First-principles data

Task: estimate the DFT-r2SCAN result for an O atom (bonded to 2 In and 2 Ga; to 2 In and 1 Ga without the defect; 3.34 Å from the defect) at interstitial H (charge -1; as a hydroxyl; nearest metals Ga at 2.7 Å, In at 2.7 Å, In at 2.8 Å, In at 2.9 Å and In at 3.1 Å) in amorphous oxide with a metal composition of In:Ga:Zn = 2:2:1 (remark: such values missed their lab check; a learned potential made the glass; metals trap two of the electrons, and in HSE06 such forms are almost never as stable as charge +1).
Answer: ¹⁷O QCC (C_Q) 3.53 MHz and electric field gradient asymmetry parameter 0.41

Task: estimate the scalar-relativistic r2SCAN result for an isolated pair of neutral Li and Si atoms (lowest electronic state found).
Answer: HOMO energy at 1.2 Å -4.50 eV, HOMO energy at 1.3 Å -4.32 eV, HOMO energy at 1.4 Å -3.96 eV, HOMO energy at 1.5 Å -4.15 eV, HOMO energy at 1.6 Å -4.33 eV and HOMO energy at 1.8 Å -4.59 eV

Task: estimate the ωB97M-V//ωB97X-D3(BJ) result for the gas-phase dissociation TaF5(NCMe)⁺ (rearranged) → TaF5 + MeCN⁺ (NCMe: acetonitrile) (remark: not checked against measurements).
Answer: dissociation energy at 0 K 0.99 eV

Q: What does rev-vdW-DF2 on r2SCAN+rVV10 geometries give for one He atom on free-standing graphene with a six-atom hole (one ring) whose 6 rim atoms each carry one H (remark: r2SCAN+rVV10 missed its lab check on the few such cases measured; partly strain, at r2SCAN+rVV10's lattice constant)?
A: The ΔETS for permeation (vs. free gas) is 0.46 eV and the activation energy for permeation from the physisorbed state is 0.48 eV.

Q: What does ωB97X-D3(BJ) give for gaseous TeBr(NH2) (name: amidobromotellurium)?
A: The net Hirshfeld charge on the Te atom is 0.22 e, the net Hirshfeld charge on the Br atom is -0.17 e and the amido ligand charge (Hirshfeld) is -0.04 e.

Q: What does r2SCAN-D4//PBE0-D3(BJ) give for the gas-phase reaction Ru(MeCp)(dmpd) + H2 → Ru(dmpd)H + MeCpH (dmpd: 2,4-dimethylpentadienyl) (remark: not checked against measurements; the saddle lies below the separated products; oxidative addition wasn't searched)?
A: The one-step activation enthalpy at 298 K relative to the separated reactants is 167.6 kJ mol⁻¹.

Q: What does r2SCAN+rVV10 give for MeCN adsorbed on hydroxylated α-Al2O3(0001), with 15.3 bridging OH per nm² (molecular adsorption, coverage 0.73 nm⁻²) (remark: not checked against measurements)?
A: The adsorbate binding energy Eb (more negative = stronger binding) is -0.52 eV.

Task: estimate the RPBE on r2SCAN geometries result for vacancy-assisted Ta migration in tungsten silicide in I4/mmm (replacing tungsten, with a tungsten-site vacancy as its partner) (remark: not checked against measurements; may not be converged with the cell's size; a structure wasn't relaxed in its final electronic state).
Answer: vacancy–solute binding energy, positive for attraction 0.02 eV

Task: estimate the B3LYP-D4/C-PCM with no outer waters result for [Ba(NH₃)(OH)(H₂O)₆]+ (solvent: water) (distorted square antiprismatic, singlet).
Answer: Ba–N(ammine) bond distance 2.903 Å, Ba–O distance to the hydroxido ligand 2.782 Å, shortest Ba–O(water) distance 2.796 Å and length of the longest barium–water bond 2.928 Å

Task: estimate the PBE0-D3(BJ) result for gaseous [V(OH)4]2 (remark: a ground state's spin is unsure).
Answer: ΔE(BS singlet − triplet) 0.1 kJ mol⁻¹

Q: What does DFT-r2SCAN give for 5:1:6 amorphous In-Ga-Zn oxide (In:Ga:Zn atomic ratio) (remark: a learned potential made the glass; sensitive to soft modes)?
A: The ionic part of the static dielectric constant is 9.7.

Task: estimate the HSE06 on r2SCAN+rVV10 geometries result for w-MgSe with a 180° domain wall on (101̄0) (IDB* (zigzag) inversion domain wall, biaxial strain -3% normal to the polar axis) (remark: not checked against measurements; small changes of the gap are unreliable).
Answer: calculated band-gap energy (of a single domain, on the supercell's k-mesh) 3.65 eV, calculated band-gap energy (with the walls, on the supercell's k-mesh) 3.70 eV, VBM shift relative to a single domain -0.01 eV and conduction-band edge shift relative to a single domain 0.04 eV

Task: estimate the optB88-vdW//rev-vdW-DF2 result for the reaction O2* → 2 O* on Ir(111) precovered with 2.9 PF3 per nm² (1.03 nm² cell) (remark: the same calculation in rev-vdW-DF2 missed its lab check on clean surfaces' barriers; any barrier to entering the layer is left out).
Answer: ETS relative to the gas-phase reactant -1.48 eV

Q: What does ωB97X-D3(BJ) give for gaseous InCl3(NHMe2)⁻ (doublet, anion of: trichloro(dimethylamine)indium)?
A: The maximum Cl-In-N angle is 85 degrees.

Task: estimate the transition-state theory with Eckart tunneling on PBE0-D3(BJ)//ωB97X-D3(BJ) result for the gas-phase reaction RhCl(PF₃)₂ + N₂H₄ → Rh(NH₂NH)(PF₃)₂ + HCl (remark: the same calculation in ωB97M-V missed its lab check on rates; overstated, as the saddle lies below the reactants; the pair may be trapped as a complex).
Answer: log10 k_HPL at 100 °C (k in cm³/molecule/s) -9.8, log10 k_HPL at 200 °C (k in cm³/molecule/s) -10.1, log10 k_HPL at 300 °C (k in cm³/molecule/s) -10.8 and log10 k_HPL at 400 °C (k in cm³/molecule/s) -11.5

Task: estimate the B2GP-PLYP-D3(BJ)//ωB97X-D3(BJ) result for the unimolecular gas-phase decomposition of Si(SiH₃)F₃ to SiF₃ + SiH₃ (remark: not checked against measurements).
Answer: D_0 3.49 eV